DFT results

At the HSE06 level, LaCm4N5 in I4, tetragonal shows a calculated band gap of 0.00 eV. According to HSE06, Tl2PbMnCl6 in P-1, triclinic has a calculated band gap of 4.10 eV. At the HSE06 level, YSc2IrO8 in Cmmm shows a calculated band gap of 0.78 eV. According to HSE06, Ba3Ga2SnGe in Imm2, orthorhombic has a calculated band gap of 0.00 eV. According to HSE06, La2ZnMnO6 in C2/m, monoclinic has a calculated band gap of 3.46 eV. According to r2SCAN, ZrRh2Si2 in P21/m has a calculated band gap of 0.00 eV. At the HSE06 level, Zn4(P2S6)3 in C2/m, monoclinic shows a calculated band gap of 2.77 eV. According to r²SCAN+rVV10, BaSrAsBr in R3m, rhombohedral has a calculated band gap of 1.51 eV. At the HSE06 level, barium cobalt orthosilicate in P63, hexagonal shows a calculated band gap of 4.46 eV. According to HSE06, BaNdZn3GaO7 in P63mc, hexagonal (remark: 4f levels left out) has a calculated band gap of 3.92 eV. At the HSE06 level, SrGdCuSe3 in Pnma, orthorhombic shows a calculated band gap of 1.88 eV. According to HSE06, CaFeZn2H8 in P-3, trigonal has a calculated band gap of 3.10 eV. At the HSE06 level, MgPd2Te in P4/mmm, tetragonal shows a calculated band gap of 0.00 eV. At the HSE06 level, CsPbHoCl6 in P312, trigonal (remark: 4f levels left out) shows a calculated band gap of 5.56 eV. According to r2SCAN, Nb7Ir6 in R-3m, rhombohedral has a calculated band gap of 0.00 eV. According to HSE06, CsKMnCl4 in P21/m, monoclinic has a calculated band gap of 5.34 eV. According to HSE06, Ba3FeO4 in R-3c has a calculated band gap of 3.32 eV. At the HSE06 level, C24H24N2O2 in P-1 shows a calculated band gap of 1.62 eV. At the r2SCAN level, YbPS4 in I41/acd, tetragonal shows a calculated band gap of 0.11 eV. At the r2SCAN level, YMg2Pt9 in P4/mmm shows a calculated band gap of 0.00 eV. According to HSE06, Rb2UPuO6 in Fm-3m, cubic has a calculated band gap of 2.85 eV. At the r2SCAN level, LaPdAl3 in Pnma, orthorhombic shows a calculated band gap of 0.00 eV. According to HSE06, RbPbBr3 in Cmcm has a calculated band gap of 3.55 eV. At the HSE06 level, C4H6CdClN2O4P in P-1, triclinic shows a calculated band gap of 4.22 eV. According to HSE06, KRhO2 in R-3m, rhombohedral has a calculated band gap of 3.27 eV. According to r2SCAN, CaLaGa2 in Fm-3m has a calculated band gap of 0.00 eV. At the HSE06 level, Mn5AuS8 in F-43m shows a calculated band gap of 0.00 eV. According to HSE06, SrPb2P2 in R-3m, rhombohedral has a calculated band gap of 0.41 eV. At the HSE06 level, CuMgRhO4 in Imma, orthorhombic shows a calculated band gap of 0.22 eV. According to HSE06, LaTiTe3 in C2/m, monoclinic has a calculated band gap of 0.00 eV. At the HSE06 level, KFeBr3 in Pnma, orthorhombic shows a calculated band gap of 3.77 eV. At the HSE06 level, ordered Ta0.25Nb0.75Se2 in Pm, monoclinic shows a calculated band gap of 0.61 eV.